Computed values

compound  symmetry  case  functional  remark  result
cesium silver gold oxide Cs4AgAuO  P21/m, no. 11  -  r²SCAN  -  ΔE_hull 93 meV atom⁻¹; energy of cohesion 2.22 eV per atom; mass density 4.47 g cm⁻³; heat of formation with spin-orbit effects included -0.503 eV per atom
intermetallic SrCa2Pt2  Cmc21, no. 36  -  r²SCAN  -  real part of the dielectric constant at a wavelength of 633 nm -1.8; imaginary part of the dielectric constant at a wavelength of 633 nm 12
β-Li3GaF6  -  -  r²SCAN  -  effective mass of electrons 0.74 mₑ
intermetallic Cu3Ag2In8  Cmmm, no. 65  -  r²SCAN  -  mean Bader basin volume V_Bader of Cu 15.9 Å^3; mean Bader basin volume V_Bader of Ag 21.7 Å^3; mean Bader basin volume V_Bader of In 22.9 Å^3
K2RuBr2Cl4  Fmmm  -  r2SCAN+rVV10 shifted to the HSE06 gap  -  RI (long-wavelength limit) 2.03; optical permittivity ε_opt 4.13; optical constant n at 589 nm 2.21; birefringence in the long-wavelength limit 0.156; refractive-index anisotropy at 589 nm 0.282; direct optical absorption onset E_onset at 1 μm⁻¹ 2.78 eV
ytterbium technetium oxide YbTc2O8  P-3m1, no. 164  -  r2SCAN+rVV10  -  mean Bader charge on ytterbium atoms 2.04 e; mean Bader charge on technetium atoms 2.58 e; mean Bader charge on oxygen atoms -0.90 e
AgInAs2Se6  P-31c, no. 163  -  r2SCAN+rVV10  -  ΔE_hull 63 meV atom⁻¹; energy of cohesion 3.02 eV per atom; mass density 5.50 g cm⁻³
Rb2Pa(IO3)6  R-3, no. 148  -  HSE  -  calculated smallest valence-to-conduction band separation at the same k-point 1.89 eV
sodium cerium neodymium selenide Na2CeNdSe4  P2/m, no. 10  -  r2SCAN+rVV10  4f levels left out  calculated smallest valence-to-conduction band separation at the same k-point 0.75 eV
intermetallic La5Cu2Au  I4/mcm, no. 140  -  r²SCAN  -  mass density 7.47 g cm⁻³
Hf4BiSbAs2  P-6m2, no. 187  121Sb Mössbauer spectroscopy  r²SCAN  -  Sb isomer shift δ (vs. InSb) 1.75 mm/s; eQV_zz(Sb) 1.36 mm/s; principal EFG component Vzz at the Sb site -3.11 ×10²¹ V/m²; EFG asymmetry parameter η at the Sb site 0.00
BaV2O6  C2/m  -  r²SCAN  -  mean Bader basin volume V_Bader of Ba 24.1 Å^3; mean Bader basin volume V_Bader of V 6.7 Å^3; mean Bader basin volume V_Bader of O 14.3 Å^3
calcium plutonium telluride Ca4PuTe5  I4/mmm, no. 139  -  r2SCAN+rVV10  -  DOS at the Fermi level 0.17 per eV per atom
CrPSe  P213, no. 198  -  HSE  -  calculated band gap Eg 1.84 eV
Y3ZrRh4  P4/mmm  -  r²SCAN  -  volume 19.4 A^3/atom
potassium cadmium manganese fluoride K3CdMn2F9  P-3m1, no. 164  -  r2SCAN+U  -  ΔE to next VB (same spin) 0.00 eV
barium actinium protactinium arsenide Ba2AcPaAs4  P2/m, no. 10  -  r2SCAN+rVV10  -  nearest-neighbour Pa–As distance 2.86 Å; nearest-neighbour Ac–As distance 3.14 Å; nearest-neighbour Ba–As distance 3.25 Å
Nb6VW2  C2/m  -  r²SCAN  -  imaginary dielectric function ε2 (interband only) at 0.5 eV 127; imaginary dielectric function ε2 (interband only) at 0.75 eV 43; imaginary dielectric function ε2 (interband only) at 1 eV 23; imaginary dielectric function ε2 (interband only) at 1.25 eV 20; imaginary dielectric function ε2 (interband only) at 1.5 eV 21; imaginary dielectric function ε2 (interband only) at 2 eV 24
Chevrel-phase NdMo6Se8  -  -  r²SCAN  -  elastic modulus c15 -0.4 GPa
silver copper fluoride AgCu5F12  P-1, no. 2  -  r²SCAN  -  incompressibility 75 GPa
yttrium iron silicide YFe2Si3  Cmcm, no. 63  -  r²SCAN  -  mean Bader charge on yttrium atoms 1.62 e; mean Bader charge on iron atoms -0.35 e; mean Bader charge on silicon atoms -0.31 e
Sc8Ge3PTe4  R-3m  -  r²SCAN  -  volume-normalised absorption cross-section of a small spherical particle in water over 400–700 nm 14 μm²/μm³; volume-normalised absorption cross-section of a small spherical particle in water over 700–1350 nm 4.3 μm²/μm³
intermetallic Sc4Ir2PdGa  R-3m, no. 166  -  r²SCAN  -  nearest-neighbour Sc–Pd distance 2.80 Å; nearest-neighbour Sc–Ir distance 2.81 Å; nearest-neighbour Sc–Ga distance 2.84 Å
intermetallic MnFe3Co4  Im-3m, no. 229  -  r²SCAN  -  n(Mn 3d) per atom summed over filled states 5.8; mean energy of the filled manganese 3d states measured from the Fermi level -2.28 eV; n(Fe 3d) per atom summed over filled states 6.6; mean energy of the filled iron 3d states measured from the Fermi level -3.25 eV; n(Co 3d) per atom summed over filled states 7.8; mean energy of the filled cobalt 3d states measured from the Fermi level -2.52 eV